Boltzmann equation in r2SCAN run on wurtzite AlN (space group P63mc) finished: off-diagonal fraction κOD/κL at room temperature (BTE, r2SCAN) = 0.00 %, max-to-min anisotropy ratio of the phonon thermal conductivity at room temperature from r²SCAN BTE calculations = 1.11, r2SCAN BTE phonon thermal conductivity κph in the direction of poorest heat conduction at room temperature = 308.51 W/m·K, average frequency-normalised phonon linewidth at room temperature (Boltzmann transport, r2SCAN) = 0.20 %, directionally averaged lattice contribution to the thermal conductivity at room temperature (DFT, r2SCAN) = 330.56 W/m·K; vs observed: thermal conductivity 2.5 W/(cm K), or 250 W/(m K) (wurtzite, single crystal, 300 K)
DFT-r2SCAN run on Mg3ZnSe4 (space group Pmn21), temperature: 300 finished: LTC in the direction of easiest heat flow at room temperature from the phonon Boltzmann equation at the r2SCAN level = 12.61 W/m·K, isotope-pure κph at room temperature, averaged over directions (BTE, r2SCAN) = 13.02 W/m·K, four-phonon scattering fraction for heat-carrying modes at room temperature from the Boltzmann transport equation with r2SCAN = 15.3 %, MFP below which phonons contribute 50% of κ_lat at room temperature (r²SCAN, BTE) = 127.0 nm, aa component of the lattice thermal conductivity tensor at room temperature (BTE with r2SCAN force constants) = 12.28 W/m·K, lattice thermal conductivity along the b axis at room temperature (BTE, r2SCAN) = 12.08 W/m·K
DFT-HSE06 run on Mg2TiO4 (space group P4122) finished: computed Eg (direct) = 5.24 eV
DFT-r2SCAN run on H2Sn3Ti7 (space group Cmmm, orthorhombic) (remark: the magnetic order is undecided) finished: maximum local magnetic moment = 0.51 μ_B, μ_0M_s = 0.00 T, absolute value of the spin polarization at EF = 0.00 %, FM stabilisation energy against the most favourable competing order = -3 meV per magnetic atom